Simulation summary

formula  space group  functional  calculated lowest direct bandgap [eV]  calculated density [g/cm^3]  energy relative to the most stable decomposition products [meV atom⁻¹]
Ba$_{2}$CaPoO$_{6}$  P1, No. 1  r2SCANh  3.22  6.48  31